Relaxed structures from a DFT study of P on Al's site in Ga7AlAs8 (F-43m)

They can include metastable forms and reference structures, such as a clean host or a free molecule. Learned potentials proposed many of the starting structures, and made any amorphous part.

A periodic cell (3 Al, 32 As, 28 Ga and 1 P atoms, charge +1, atomic moments summing to 0.5 μB), relaxed in HSE06 with forces of up to 0.10 eV/Å left:
64
Lattice="0 11.3396 0 -11.3396 0 0 0 0 11.3396" pbc="T T T"
Al -0.01 5.657 0.009
Ga -2.829 8.506 0.005
Al -5.678 11.326 0.009
As -7.089 1.425 1.409
As -1.415 1.413 1.415
As -9.911 4.246 1.408
As -4.246 4.246 1.39
As -7.09 7.09 1.391
As -1.437 7.082 1.437
As -9.922 9.921 1.415
As -4.254 9.898 1.437
Ga -8.51 0.013 2.822
Ga -11.323 2.826 2.821
Ga -5.632 2.817 2.804
Ga -2.844 5.617 2.843
Ga -8.519 5.702 2.805
Ga -5.718 8.492 2.843
Ga -0.005 8.506 2.828
Ga -2.829 11.33 2.828
As -4.247 1.407 4.246
As -1.391 4.246 4.246
As -7.066 4.269 4.202
As -9.928 7.089 4.247
As -7.09 9.944 4.246
As -9.92 1.417 4.256
As -4.313 7.022 4.311
As -1.438 9.897 4.253
Ga -2.806 2.816 5.632
Ga -8.519 8.53 5.633
Ga -5.667 0.007 5.666
Ga -8.494 2.842 5.673
P -5.703 5.632 5.702
Ga -11.329 5.669 5.666
Ga -2.845 8.49 5.717
Al -0.01 11.325 5.677
As -7.08 1.423 7.08
As -1.409 1.424 7.089
As -9.913 4.256 7.08
As -4.203 4.268 7.066
As -7.067 7.132 7.066
As -1.392 7.089 7.089
As -9.911 9.927 7.089
As -4.246 9.943 7.089
Ga -8.502 0.01 8.502
Ga -2.822 0.012 8.509
Ga -11.326 2.834 8.501
Ga -5.674 2.841 8.494
Ga -8.495 5.663 8.495
Ga -2.806 5.702 8.518
Ga -11.324 8.514 8.509
Ga -5.634 8.53 8.517
As -9.924 1.413 9.923
As -4.256 1.417 9.92
As -1.409 4.247 9.91
As -7.081 4.256 9.913
As -9.921 7.081 9.92
As -4.248 7.089 9.927
As -7.089 9.927 9.91
As -1.416 9.921 9.921
Ga -8.502 2.834 11.325
Ga -2.821 2.826 11.323
Ga -5.667 5.669 11.328
Ga -8.51 8.514 11.323
Ga 0.001 11.336 11.338

A periodic cell (3 Al, 32 As, 28 Ga and 1 P atoms), relaxed in HSE06:
64
Lattice="0 11.3396 0 -11.3396 0 0 0 0 11.3396" pbc="T T T"
Al -0.018 5.662 0.017
Ga -2.838 8.497 0.021
Al -5.674 11.316 0.019
As -7.091 1.411 1.384
As -1.421 1.398 1.421
As -9.926 4.245 1.385
As -4.241 4.24 1.384
As -7.096 7.094 1.386
As -9.939 9.915 1.42
As -1.455 7.06 1.453
As -4.274 9.88 1.453
Ga -8.517 0.016 2.812
Ga -11.319 2.818 2.814
Ga -5.654 2.807 2.777
Ga -8.529 5.681 2.778
Ga -0.022 8.495 2.838
Ga -2.841 11.314 2.838
Ga -2.877 5.615 2.878
Ga -5.722 8.46 2.878
As -7.086 4.249 4.104
As -4.24 1.424 4.24
As -1.384 4.238 4.241
As -9.914 7.094 4.24
As -7.099 9.951 4.243
As -9.927 1.406 4.261
As -1.456 9.88 4.272
As -4.372 6.966 4.369
Ga -8.474 2.862 5.62
Ga -5.657 0.012 5.658
Ga -2.778 2.807 5.655
Ga -11.324 5.677 5.659
Ga -2.879 8.458 5.719
Ga -8.531 8.556 5.655
Al -0.02 11.315 5.673
P -5.773 5.564 5.773
As -7.064 1.447 7.061
As -1.383 1.411 7.09
As -4.106 4.247 7.088
As -9.888 4.272 7.062
As -1.386 7.095 7.096
As -7.089 7.231 7.088
As -4.241 9.949 7.097
As -9.925 9.952 7.09
Ga -8.485 0.03 8.486
Ga -2.813 0.017 8.515
Ga -11.307 2.852 8.486
Ga -5.623 2.86 8.473
Ga -8.475 5.713 8.474
Ga -2.779 5.681 8.528
Ga -11.319 8.522 8.515
Ga -5.655 8.556 8.53
As -9.912 1.425 9.909
As -4.261 1.406 9.927
As -1.387 4.246 9.926
As -7.064 4.271 9.887
As -9.928 7.077 9.927
As -4.24 7.095 9.914
As -1.42 9.916 9.936
As -7.09 9.95 9.925
Ga -11.333 0.004 11.332
Ga -8.487 2.85 11.305
Ga -2.815 2.818 11.319
Ga -5.66 5.677 11.322
Ga -8.516 8.522 11.32

A periodic cell (3 Al, 32 As, 28 Ga and 1 P atoms, charge -1, atomic moments summing to 0.5 μB), relaxed in HSE06:
64
Lattice="0 11.3396 0 -11.3396 0 0 0 0 11.3396" pbc="T T T"
Al 0 5.686 0.016
Al -5.652 11.337 0.016
As -7.058 1.448 1.4
As -1.387 1.448 1.401
As -9.89 4.28 1.4
As -4.195 4.305 1.407
As -7.033 7.143 1.407
As -1.405 7.111 1.418
As -4.227 9.933 1.418
As -9.889 9.951 1.401
Ga -8.476 0.03 2.824
Ga -2.802 0.019 2.816
Ga -11.308 2.861 2.824
Ga -5.613 2.867 2.798
Ga -8.47 5.725 2.798
Ga -11.318 8.536 2.815
Ga -2.878 5.795 2.891
Ga -5.542 8.46 2.891
As -9.933 1.405 4.247
As -4.223 1.44 4.237
As -7.103 4.235 4.187
As -1.393 4.305 4.209
As -9.898 7.114 4.238
As -7.032 9.945 4.209
As -1.404 9.933 4.242
As -4.387 6.951 4.401
Ga -8.498 2.84 5.631
Ga -2.783 2.866 5.626
Ga -2.877 8.46 5.558
Ga -8.471 8.555 5.626
Ga -5.647 0.017 5.661
Ga -11.321 5.69 5.661
Al -0.001 11.336 5.667
P -6.275 5.061 6.291
As -1.394 7.141 7.047
As -4.196 9.944 7.047
As -1.386 1.447 7.071
As -7.053 1.451 7.067
As -4.169 4.233 7.118
As -9.886 4.284 7.067
As -7.104 7.168 7.117
As -9.89 9.951 7.072
Ga -8.467 0.031 8.48
Ga -2.811 0.03 8.489
Ga -5.617 2.84 8.51
Ga -11.306 2.871 8.48
Ga -8.497 5.721 8.511
Ga -2.784 5.724 8.485
Ga -11.309 8.527 8.49
Ga -5.614 8.554 8.485
As -9.888 1.449 9.901
As -4.232 1.405 9.946
As -7.052 4.285 9.9
As -1.385 4.28 9.905
As -9.933 7.105 9.946
As -4.224 7.114 9.911
As -7.057 9.952 9.905
As -1.387 9.951 9.903
Ga -11.308 0.03 11.321
Ga -8.467 2.871 11.318
Ga -2.81 2.861 11.321
Ga -5.647 5.69 11.335
Ga -8.477 8.527 11.321
Ga -2.802 8.536 11.331

A periodic cell (3 Al, 32 As, 28 Ga and 1 P atoms, charge -2), relaxed in HSE06 with forces of up to 0.11 eV/Å left:
64
Lattice="0 11.3396 0 -11.3396 0 0 0 0 11.3396" pbc="T T T"
Ga -0.005 0.015 0.005
Ga -2.848 8.515 0.036
As -9.973 4.227 1.348
As -7.076 1.384 1.369
As -1.442 1.401 1.442
As -4.258 4.246 1.407
As -7.134 7.088 1.398
As -1.419 7.071 1.419
As -9.94 9.928 1.429
As -4.287 9.89 1.476
Ga -8.5 0.008 2.829
Ga 0 2.827 2.839
Ga -5.717 2.856 2.813
Ga -8.665 5.704 2.752
Ga -0.036 8.515 2.848
Ga -2.88 0.001 2.88
Ga -2.859 5.646 2.858
Ga -5.744 8.447 2.896
As -7.206 4.317 4.024
As -9.92 1.41 4.261
As -4.274 1.478 4.273
As -1.409 4.246 4.259
As -4.295 6.986 4.29
As -9.941 7.14 4.276
As -7.124 9.921 4.282
As -1.477 9.888 4.287
P -5.208 4.998 5.199
Ga -8.475 2.908 5.604
Ga -5.661 0.005 5.66
Ga -2.818 2.86 5.719
Ga -11.336 5.675 5.671
Ga -2.9 8.445 5.743
Al -11.336 11.297 5.671
Ga -8.448 8.447 5.782
As -6.903 6.958 6.902
As -1.371 1.387 7.074
As -7.054 1.486 7.054
As -9.884 4.29 7.086
As -1.4 7.087 7.133
As -9.898 9.94 7.089
As -4.282 9.921 7.124
As -4.03 4.321 7.206
Ga -8.42 5.792 8.419
Ga -5.782 8.446 8.446
Ga -8.479 0.046 8.479
Ga -2.829 0.008 8.499
Ga -11.31 2.842 8.475
Ga -5.603 2.907 8.475
Ga -11.32 8.532 8.516
Ga -2.753 5.7 8.666
As -9.915 1.427 9.915
As -4.26 1.409 9.92
As -7.086 4.29 9.884
As -9.91 7.088 9.909
As -4.276 7.139 9.941
As -7.089 9.939 9.896
As -1.429 9.928 9.939
As -1.345 4.226 9.974
Ga -8.476 2.843 11.31
Ga -2.838 2.827 11.338
Al -11.332 5.682 11.333
Ga -5.672 5.675 11.334
Ga -8.517 8.533 11.318
Al -5.671 11.296 11.334

A periodic cell (4 Al, 32 As and 28 Ga atoms), relaxed in DD-RSH-CAM:
64
Lattice="0 11.3396 0 -11.3396 0 0 0 0 11.3396" pbc="T T T"
Al -0.079 5.59 0.078
Al -5.748 11.261 0.078
As -7.115 1.419 1.445
As -1.379 1.437 1.379
As -9.919 4.226 1.446
As -4.233 4.289 1.38
As -7.051 7.107 1.38
As -1.445 7.088 1.445
As -4.25 9.896 1.446
As -9.904 9.962 1.377
Ga -2.767 0.01 2.768
Ga -5.665 2.903 2.768
Ga -8.438 5.678 2.769
Ga -11.332 8.573 2.766
Ga -8.566 0.007 2.897
Ga -11.332 2.773 2.897
Ga -2.899 5.678 2.897
Ga -5.662 8.442 2.897
As -4.196 1.476 4.196
As -1.38 4.291 4.232
As -9.866 7.146 4.195
As -1.445 9.895 4.25
As -7.049 9.959 4.233
As -10.007 1.332 4.334
As -7.116 4.225 4.252
As -4.336 7.005 4.337
Ga -5.635 0.035 5.635
Ga -11.303 5.704 5.634
Ga -8.568 2.77 5.661
Ga -2.768 2.903 5.662
Al -5.748 5.593 5.747
Ga -2.895 8.441 5.662
Ga -8.437 8.571 5.664
Al -0.077 11.262 5.747
As -9.9 4.29 7.05
As -4.232 9.959 7.049
As -7.049 1.437 7.051
As -1.444 1.42 7.113
As -4.252 4.224 7.114
As -7.114 7.088 7.115
As -1.377 7.106 7.05
As -9.92 9.894 7.114
Ga -8.439 0.007 8.437
Ga -11.331 2.902 8.436
Ga -2.769 5.677 8.435
Ga -5.662 8.572 8.437
Ga -2.897 0.009 8.565
Ga -5.661 2.773 8.568
Ga -8.566 5.678 8.569
Ga -11.33 8.443 8.568
As -9.864 1.477 9.864
As -1.446 4.224 9.918
As -7.048 4.291 9.904
As -4.194 7.145 9.865
As -7.115 9.895 9.919
As -1.382 9.96 9.902
As -4.336 1.332 10.007
As -10.007 7.003 10.008
Ga -11.305 0.037 11.3
Ga -2.897 2.772 11.331
Ga -8.437 2.903 11.333
Ga -5.633 5.706 11.306
Ga -8.567 8.444 11.331
Ga -2.768 8.572 11.335

A periodic cell (3 Al, 32 As, 28 Ga and 1 P atoms, charge +2), relaxed in DD-RSH-CAM:
64
Lattice="0 11.3396 0 -11.3396 0 0 0 0 11.3396" pbc="T T T"
Al -0.044 5.571 0.043
Al -5.763 11.263 0.082
As -1.383 1.436 1.384
As -4.226 4.292 1.364
As -7.052 7.101 1.379
As -1.376 7.147 1.379
As -9.903 9.964 1.383
As -7.125 1.437 1.467
As -9.909 4.208 1.464
As -4.25 9.889 1.458
Ga -2.734 5.651 2.734
Ga -2.77 0.01 2.771
Ga -5.633 2.901 2.768
Ga -8.453 5.702 2.767
Ga -11.324 8.59 2.789
Ga -8.568 0.003 2.9
Ga -11.331 2.76 2.902
Ga -5.682 8.437 2.893
As -4.202 1.469 4.203
As -1.362 4.29 4.226
As -9.876 7.142 4.205
As -7.045 9.959 4.236
As -9.994 1.335 4.336
As -7.061 4.279 4.306
As -4.305 6.932 4.299
As -1.463 9.888 4.255
Ga -5.638 0.032 5.637
Ga -2.768 2.902 5.634
Ga -11.307 5.704 5.637
Ga -8.447 8.577 5.639
Ga -8.579 2.763 5.693
P -5.697 5.628 5.695
Ga -2.906 8.435 5.68
Al -0.084 11.262 5.763
As -1.382 7.104 7.047
As -4.24 9.958 7.045
As -7.055 1.425 7.052
As -1.468 1.436 7.126
As -9.916 4.288 7.052
As -4.307 4.28 7.062
As -7.05 7.036 7.051
As -9.913 9.878 7.13
Ga -8.45 0.008 8.448
Ga -11.336 2.895 8.446
Ga -2.765 5.703 8.45
Ga -5.639 8.578 8.451
Ga -2.903 0.003 8.566
Ga -5.695 2.762 8.576
Ga -8.568 5.647 8.565
Ga -11.338 8.443 8.57
As -9.874 1.471 9.873
As -1.468 4.207 9.911
As -7.051 4.29 9.912
As -4.202 7.141 9.877
As -7.133 9.879 9.913
As -1.381 9.966 9.898
As -4.337 1.337 9.994
As -9.98 7.014 9.979
Ga -11.309 0.035 11.309
Ga -2.905 2.76 11.335
Ga -8.444 2.895 11.332
Ga -5.637 5.704 11.306
Ga -8.571 8.444 11.338
Ga -2.78 8.59 11.323

A periodic cell (3 Al, 32 As, 28 Ga and 1 P atoms, charge +1, atomic moments summing to 0.5 μB), relaxed in DD-RSH-CAM:
64
Lattice="0 11.3396 0 -11.3396 0 0 0 0 11.3396" pbc="T T T"
Al -0.078 5.585 0.076
Al -5.748 11.255 0.075
As -7.114 1.423 1.435
As -1.377 1.434 1.377
As -9.912 4.22 1.44
As -4.231 4.289 1.369
As -7.045 7.107 1.371
As -9.901 9.96 1.376
As -1.453 7.094 1.452
As -4.24 9.88 1.453
Ga -2.765 0.007 2.764
Ga -5.647 2.887 2.751
Ga -8.447 5.691 2.751
Ga -11.328 8.571 2.763
Ga -8.564 0.012 2.882
Ga -11.328 2.772 2.886
Ga -2.897 5.656 2.897
Ga -5.678 8.439 2.9
As -4.192 1.474 4.192
As -7.097 4.239 4.213
As -1.369 4.289 4.23
As -9.861 7.146 4.193
As -1.455 9.88 4.239
As -7.047 9.969 4.228
As -9.998 1.338 4.325
As -4.389 6.944 4.388
Ga -5.632 0.039 5.631
Ga -2.751 2.888 5.648
Ga -11.299 5.707 5.63
Ga -8.445 8.586 5.648
Ga -8.566 2.77 5.671
Ga -2.901 8.438 5.677
Al -0.077 11.255 5.746
P -5.761 5.571 5.76
As -7.045 1.437 7.044
As -9.899 4.293 7.043
As -1.371 7.107 7.044
As -4.229 9.969 7.046
As -1.437 1.422 7.113
As -4.214 4.239 7.097
As -7.095 7.12 7.095
As -9.914 9.893 7.116
Ga -8.437 0.007 8.436
Ga -11.328 2.901 8.436
Ga -2.751 5.691 8.446
Ga -5.648 8.586 8.444
Ga -2.884 0.011 8.563
Ga -5.671 2.77 8.565
Ga -8.565 5.667 8.563
Ga -11.33 8.447 8.564
As -9.862 1.473 9.86
As -1.443 4.219 9.913
As -7.042 4.294 9.897
As -4.193 7.145 9.86
As -7.117 9.892 9.914
As -1.375 9.96 9.9
As -4.326 1.337 9.997
As -9.998 7.008 9.998
Ga -11.302 0.035 11.302
Ga -2.888 2.771 11.33
Ga -8.436 2.901 11.324
Ga -5.63 5.707 11.298
Ga -8.565 8.446 11.33
Ga -2.763 8.572 11.327

A periodic cell (3 Al, 32 As, 28 Ga and 1 P atoms), relaxed in DD-RSH-CAM with forces of up to 0.11 eV/Å left:
64
Lattice="0 11.3396 0 -11.3396 0 0 0 0 11.3396" pbc="T T T"
Al -0.044 5.603 0.055
Al -5.716 11.29 0.057
As -7.14 1.378 1.408
As -1.378 1.438 1.378
As -9.913 4.226 1.433
As -4.253 4.245 1.406
As -7.05 7.116 1.374
As -4.25 9.877 1.45
As -9.913 9.953 1.392
As -1.453 7.071 1.457
Ga -5.651 2.736 2.742
Ga -8.432 5.676 2.749
Ga -0.002 8.561 2.765
Ga -2.756 11.331 2.75
Ga -8.571 0.004 2.909
Ga -11.324 2.772 2.897
Ga -2.912 5.647 2.918
Ga -5.687 8.437 2.921
As -7.039 4.217 4.115
As -4.198 1.383 4.202
As -9.895 7.107 4.185
As -1.399 4.24 4.254
As -7.094 9.94 4.265
As -1.455 9.878 4.251
As -9.968 1.38 4.35
As -4.409 6.93 4.403
Ga -8.531 2.922 5.643
Ga -11.325 5.692 5.636
Ga -5.654 0.015 5.658
Ga -2.733 2.726 5.653
Ga -2.924 8.437 5.681
Ga -8.604 8.6 5.662
Al -0.067 11.274 5.733
P -5.794 5.549 5.79
As -7.061 1.49 7.015
As -4.088 4.237 7.006
As -1.373 7.124 7.048
As -9.897 4.328 7.059
As -7.074 7.313 7.075
As -9.965 9.937 7.146
As -4.259 9.941 7.1
As -1.404 1.373 7.151
Ga -8.423 0.022 8.427
Ga -11.327 2.91 8.447
Ga -5.647 2.925 8.408
Ga -8.402 5.713 8.409
Ga -2.736 5.676 8.435
Ga -2.91 0.005 8.583
Ga -11.327 8.433 8.585
Ga -5.658 8.599 8.608
As -4.364 1.408 9.935
As -9.86 1.476 9.865
As -1.433 4.228 9.931
As -7.028 4.311 9.868
As -9.935 6.97 9.941
As -4.175 7.105 9.895
As -1.383 9.953 9.914
As -7.139 9.94 9.972
Ga -11.304 0.032 11.307
Ga -2.905 2.769 11.328
Ga -8.43 2.912 11.319
Ga -5.633 5.692 11.321
Ga -8.583 8.436 11.331
Ga -2.758 8.563 11.338

A periodic cell (3 Al, 32 As, 28 Ga and 1 P atoms, charge -1, atomic moments summing to 0.5 μB), relaxed in DD-RSH-CAM:
64
Lattice="0 11.3396 0 -11.3396 0 0 0 0 11.3396" pbc="T T T"
Al -11.337 5.698 0.039
Al -5.634 11.338 0.038
As -7.063 1.434 1.404
As -1.336 1.489 1.396
As -9.906 4.272 1.411
As -4.178 4.345 1.404
As -1.412 7.12 1.424
As -6.996 7.156 1.397
As -4.211 9.919 1.42
As -9.834 9.997 1.409
Ga -2.746 0.021 2.748
Ga -5.649 2.92 2.747
Ga -8.423 5.696 2.748
Ga -11.312 8.587 2.753
Ga -8.415 0.014 2.913
Ga -11.336 2.92 2.913
Ga -2.922 5.866 2.924
Ga -5.468 8.406 2.919
As -4.236 1.447 4.172
As -7.159 4.181 4.202
As -1.463 4.33 4.247
As -9.872 7.13 4.194
As -6.969 9.906 4.224
As -1.414 9.922 4.218
As -9.983 1.359 4.264
As -4.464 6.874 4.471
Ga -2.931 8.428 5.475
Ga -2.92 2.911 5.648
Ga -11.32 5.689 5.636
Ga -8.432 8.572 5.643
Ga -5.63 0.013 5.654
Ga -8.581 2.757 5.66
Al -0.056 11.315 5.69
P -6.345 5.039 6.311
As -7.041 1.438 7.05
As -9.894 4.296 7.049
As -1.426 7.121 6.97
As -4.149 9.964 7.036
As -1.442 1.467 7.053
As -9.907 9.934 7.061
As -4.273 4.215 7.185
As -7.158 7.129 7.171
Ga -8.439 0.015 8.429
Ga -11.327 2.901 8.418
Ga -2.758 5.695 8.428
Ga -11.324 8.425 8.414
Ga -5.629 8.588 8.417
Ga -2.743 0.008 8.566
Ga -5.655 2.742 8.604
Ga -8.586 5.683 8.595
As -9.877 1.467 9.863
As -7.05 4.283 9.914
As -1.345 4.318 9.881
As -4.197 7.139 9.868
As -1.306 9.913 9.891
As -7.015 9.989 9.88
As -4.177 1.395 10.014
As -9.939 7.138 9.997
Ga -11.293 0.028 11.323
Ga -8.443 2.895 11.332
Ga -2.74 2.933 11.333
Ga -5.636 5.699 11.322
Ga -8.41 8.597 11.328
Ga -2.753 8.576 11.321

A periodic cell (3 Al, 32 As, 28 Ga and 1 P atoms, charge -2), relaxed in DD-RSH-CAM with forces of up to 0.12 eV/Å left:
64
Lattice="0 11.3396 0 -11.3396 0 0 0 0 11.3396" pbc="T T T"
Al -0.049 5.619 0.047
Ga -2.767 8.591 0.015
Al -5.755 11.256 0.032
As -7.106 1.386 1.413
As -9.991 4.195 1.385
As -4.226 4.283 1.373
As -7.112 7.09 1.403
As -1.434 7.085 1.433
As -9.914 9.971 1.393
As -1.463 1.374 1.461
As -4.284 9.887 1.477
Ga -5.678 2.916 2.743
Ga -8.641 5.687 2.725
Ga -0.014 8.589 2.767
Ga -8.575 0.014 2.913
Ga -2.929 0.003 2.93
Ga -11.331 2.746 2.905
Ga -2.909 5.669 2.908
Ga -5.696 8.415 2.925
As -7.197 4.31 3.997
As -1.37 4.283 4.221
As -9.946 7.152 4.214
As -4.277 1.537 4.278
As -7.097 9.932 4.257
As -1.478 9.884 4.283
As -9.94 1.397 4.383
As -4.353 6.937 4.352
P -5.245 4.954 5.244
Ga -8.42 2.949 5.643
Ga -5.654 0.011 5.654
Ga -2.74 2.916 5.675
Ga -11.326 5.691 5.663
Ga -8.411 8.417 5.695
Ga -2.926 8.413 5.696
Al -0.035 11.256 5.753
As -6.87 6.958 6.868
As -7.042 1.481 7.038
As -1.415 1.386 7.106
As -9.858 4.343 7.078
As -1.405 7.09 7.114
As -9.891 9.867 7.09
As -4.257 9.931 7.097
As -3.996 4.309 7.194
Ga -8.431 0.001 8.43
Ga -11.327 2.906 8.426
Ga -5.645 2.948 8.414
Ga -8.398 5.873 8.397
Ga -5.695 8.415 8.409
Ga -2.915 0.014 8.576
Ga -2.725 5.686 8.641
Ga -11.329 8.463 8.571
As -4.386 1.399 9.939
As -9.869 1.469 9.868
As -7.078 4.342 9.855
As -4.212 7.153 9.946
As -7.091 9.865 9.889
As -1.392 9.972 9.915
As -1.387 4.194 9.991
As -9.955 7.014 9.954
Ga -11.323 0.049 11.326
Ga -2.909 2.748 11.332
Ga -8.426 2.907 11.325
Ga -5.663 5.689 11.322
Ga -8.571 8.463 11.329

A periodic cell (4 Al, 32 As and 28 Ga atoms), relaxed in DD-RSH-CAM:
64
Lattice="0 11.3396 0 -11.3396 0 0 0 0 11.3396" pbc="T T T"
Al -0.008 5.701 0.013
Al -5.641 11.333 0.026
As -7.065 1.424 1.411
As -1.347 1.487 1.412
As -9.922 4.266 1.401
As -4.2 4.32 1.398
As -7.044 7.122 1.388
As -1.424 7.09 1.443
As -4.249 9.892 1.436
As -9.845 9.997 1.42
Ga -2.76 0.011 2.747
Ga -5.658 2.916 2.75
Ga -8.448 5.68 2.753
Ga -11.322 8.581 2.756
Ga -8.418 0.013 2.92
Ga -11.327 2.916 2.917
Ga -2.85 5.684 2.923
Ga -5.652 8.43 2.91
As -4.271 1.403 4.158
As -7.074 4.266 4.224
As -9.911 7.09 4.185
As -1.401 9.951 4.223
As -9.905 1.419 4.285
As -1.462 4.234 4.328
As -7.045 9.883 4.295
As -4.271 7.06 4.355
Ga -5.647 0.009 5.66
Ga -2.921 2.738 5.672
Ga -8.419 2.78 5.667
Al -5.704 5.621 5.718
Ga -11.33 5.681 5.654
Ga -8.439 8.405 5.66
Ga -2.882 8.601 5.664
Al -11.333 11.329 5.663
As -9.858 4.283 7.038
As -1.467 7.086 7.025
As -9.924 9.86 7.017
As -7.062 1.38 7.109
As -1.4 1.411 7.08
As -4.318 4.167 7.098
As -7.082 7.042 7.143
As -4.204 10.019 7.117
Ga -8.605 0.005 8.43
Ga -11.333 2.926 8.416
Ga -2.929 5.677 8.42
Ga -11.33 8.415 8.42
Ga -5.665 8.585 8.432
Ga -2.736 0.012 8.599
Ga -5.665 2.738 8.6
Ga -8.578 5.676 8.592
As -9.93 1.485 9.885
As -7.057 4.269 9.921
As -1.398 4.35 9.851
As -4.244 7.156 9.889
As -1.313 9.895 9.912
As -7.066 10.018 9.86
As -4.179 1.415 10.017
As -9.919 7.14 9.988
Ga -11.31 0.024 11.335
Ga -8.448 2.884 11.335
Ga -2.734 2.936 11.334
Ga -5.647 5.695 11.32
Ga -8.41 8.609 11.33
Ga -2.764 8.564 11.336
